DFT results

Within DFT (r2SCAN), the coincidence interface of Pnma NiSi(010) with Ta-terminated WC-type TaN(0001) (matched at 5:19 surface cells, rotated by 7.4°, TaN strained by 3.5% and -3%) (remark: an idealized interface; the partner is strained, as a thick film wouldn't be; a lower structure may exist) is found to have a minimum Ni-N separation across the interface of 3.49 Å, a minimum Ni-Ta separation across the interface of 2.49 Å, a minimum Si-N separation across the interface of 3.63 Å and a minimum Si-Ta separation across the interface of 2.53 Å.